We ran r2SCAN+D3(BJ) on Ca2Bi2O7 (C2/m) and found that its electron effective mass m* is 0.44 m_0.
We ran DFT (r2SCAN) on Rb2SeI4 (I4/mmm) and found that its electron effective mass m* is 0.54 m_0.
When MgHgTe2 (Amm2) is calculated with DFT (r2SCAN), the electron effective mass m* is 0.12 m_0.
When MgPbSe2 (P-3m1) is calculated with DFT (PBEsol), the electron effective mass m* is 0.26 m_0.
When Ba5Bi2O2 (P4/mmm) is calculated with DFT (r2SCAN), the electron effective mass m* is 0.22 m_0.
We ran DFT (r2SCAN) on Gd3KNa2S6 (C2/m) (remark: doubtful) and found that its electron effective mass m* is 0.54 m_0.
When NaK3ZrSe4 (P-43m) is calculated with DFT (PBEsol), the electron effective mass m* is 0.90 m_0.
We ran DFT (PBEsol) on Tl2Se5 (I4/m) and found that its electron effective mass m* is 0.44 m_0.
When CdSnGeO5 (C2/c) is calculated with DFT-LDA, the electron effective mass m* is 0.24 m_0.
We ran DFT (r2SCAN) on SrV2PdS8 (P-3) and found that its electron effective mass m* is 0.75 m_0.
When AgSnP (R3m) is calculated with SOGGA, the electron effective mass m* is 0.19 m_0.
When SrCaNCl (R3m) is calculated with DFT (r2SCAN), the electron effective mass m* is 0.57 m_0.
When W2Se3Te (P-6m2) is calculated with SCAN+rVV10 (remark: doubtful), the electron effective mass m* is 0.43 m_0.
We ran DFT (PBEsol) on KCs4CuO2Se (P4/mmm) and found that its electron effective mass m* is 0.46 m_0.
We ran DFT (PBEsol) on Ba3HfTi2O9 (P-3m1) and found that its electron effective mass m* is 0.62 m_0.
We ran DFT-LDA on KRbCdFCl3 (Imm2) and found that its electron effective mass m* is 0.45 m_0.
We ran rVV10 on BiGaO2S (P4mm) and found that its electron effective mass m* is 0.30 m_0.
When MgLuNO (Pmma) is calculated with hybrid DFT (HSE06), the electron effective mass m* is 0.30 m_0.
When Ba3SSe2 (P-3m1) is calculated with WC, the electron effective mass m* is 0.39 m_0.
When Na2PtI4Br2 (P-1) is calculated with HSE06+D3(BJ) (remark: doubtful), the electron effective mass m* is 1.19 m_0.
When CdSnSSe (R-3m) is calculated with hybrid DFT (HSE06), the electron effective mass m* is 0.21 m_0.
We ran optB88-vdW on SnHgS2 (C2) and found that its electron effective mass m* is 0.21 m_0.
We ran DFT-LDA on Sn2Ge2RuP4 (P1) and found that its electron effective mass m* is 0.18 m_0.
We ran mBEEF on Ba2GaTaO6 (Fm-3m) (remark: doubtful) and found that its electron effective mass m* is 1.36 m_0.
When KCdCl2Br (P4/mmm) is calculated with DFT-LDA, the electron effective mass m* is 0.20 m_0.
When Au3SiF7 (Cm) is calculated with DFT (PBEsol) (remark: doubtful), the electron effective mass m* is 1.52 m_0.
When K2LiAgThO4 (Cm) is calculated with DFT (PBEsol), the electron effective mass m* is 0.76 m_0.
When Ag2TlGaSSe3 (P1) is calculated with DFT (r2SCAN) (remark: doubtful: the gap is so narrow that the bands may be inverted), the electron effective mass m* is 0.05 m_0.
We ran DFT (r2SCAN) on CsRbIn2O2 (Cm) and found that its electron effective mass m* is 0.46 m_0.
We ran rVV10 on SbOCl2Br (C2/m) and found that its electron effective mass m* is 0.76 m_0.
We ran SCAN+rVV10 on LiTaSe2 (P-6m2) and found that its electron effective mass m* is 0.56 m_0.
When RbScCdBr6 (P312) is calculated with DFT (PBEsol) (remark: doubtful), the electron effective mass m* is 1.01 m_0.